Computed values

Task: estimate the PBEsol result for monoclinic AgSbO3 (C2/m, no. 12).
Answer: E_form -1.0 eV/atom

Task: estimate the PET-OMat-S (machine-learned potential) result for orthorhombic ordered Ta1.5Nb0.5Ru3 (Amm2, no. 38).
Answer: E_form -0.2 eV/atom

Q: What does MACE-MPA-0 (machine-learned potential) give for tetragonal InRh2NiC (P4/mmm, no. 123)?
A: The E_form is -0.1 eV/atom.

Task: estimate the PBEsol result for orthorhombic BaCdCu2O4 (Cmmm, no. 65).
Answer: E_form -1.1 eV/atom